Computed values

r2SCAN meta-GGA run on Co5Al3 in P3m1, on the lattice of Cu5Al3 finished: compression modulus = 112 GPa
MACE-MPA-0 (machine-learned potential) run on B4N2PAs in P3m1 finished: compression modulus = 192 GPa
r2SCAN meta-GGA run on ordered In0.5Al0.5P0.5Sb0.5 in P-4m2, No. 115 finished: compression modulus = 62 GPa
PET-MAD-S 1.6 (machine-learned potential) run on ordered In0.4Al0.6As0.2Sb0.8 in R3m, No. 160 finished: compression modulus = 49 GPa
MACE-MPA-0 (machine-learned potential) run on Tl2Se in P-3m1 finished: compression modulus = 13 GPa
PET-MAD-S 1.6 (machine-learned potential) run on Sr3Cd2P4 in C2/m, No. 12 finished: compression modulus = 51 GPa
PET-OMat-S (machine-learned potential) run on Cd2MgS3 in Cc, No. 9 finished: compression modulus = 54 GPa
DFT (PBEsol) run on Hf3RhFe2Al3 in P-62m, No. 189 finished: compression modulus = 163 GPa